DFT results

## glassy SrTiO3, reaction Sr-O + H2 → Sr-H + H-O of one molecule with one Sr-O bond, at one 2.54 Å bond picked for a low transition state, with the attacked Sr bonded to 7 O, and the leaving O to 1 Ti and 3 Sr at angles of 100°, 104° and 146° to the bond, with the molecule beside it, before it reacts
r2SCAN+rVV10 results
remark: a learned potential made the glass; other bonds change too
partial charge of the attacked strontium from Bader analysis: 1.62 e
QTAIM charge of the leaving O atom: -1.25 e
QTAIM charge of the molecule's attacking H atom: -0.09 e
Bader effective charge of the H atom that undergoes transfer: 0.06 e